antipolar Pbca polymorph of Hf0.5Zr0.5O2 co-substituted with lanthanum (6.25% of metal sites) and cerium (3.12% of metal sites) and compensated by oxygen vacancies (1.56% of oxygen sites), zero stress, one Zr15Hf14La2CeO63 special quasirandom structure (SQS) by DFT (LDA) (remark: not checked against measurements) -> energy relative to the polar Pca21 phase -6.0 meV per formula unit